First-principles data

MgNiF6 (R-3, rhombohedral), compare: mixture by GGA-PBE -> band-gap energy calculated with the Perdew–Burke–Ernzerhof functional 1.33 eV